First-principles data

MnRhIr2 (space group I-4m2, no. 119)
functional: r²SCAN
ΔH_f: -0.24 eV/atom

AgSbS2 (silver antimony disulfide) (space group P2/c, no. 13)
functional: r2SCAN shifted to the HSE06 gap
refractive index extrapolated to infinite wavelength: 3.44
ε_inf: 11.8
index of refraction at 589 nm: 3.98
long-wavelength Δn: 0.555
Δn(589 nm): 1.068
energy at which direct absorption first reaches 1 per micrometre: 1.35 eV
observed: AgSbS2 (miargyrite, C2/c): size of the birefringence = 0.45 (at 589 nm)